Simulation summary

* amorphous fluorinated silicon oxide (SiOF) with 7 at.% fluorine (simulation cell Si36F8O68), reaction Si-F + HF → Si-F + HF of one molecule with one Si-F bond, one representative scissile bond of 1.59 Å, first coordination shells: 1 F and 3 O around the attacked Si, 1 Si around the leaving F: r2SCAN on r2SCAN+rVV10 geometries (remark: the same calculation in r2SCAN+rVV10 missed its lab check on reaction energies; the glass is a bond-switching model; an exchange, so it measures only a rearrangement of the glass) energy of reaction (referenced to the free gas and pristine glass, with the byproduct desorbed to the gas phase, negative when favorable) 0.00 eV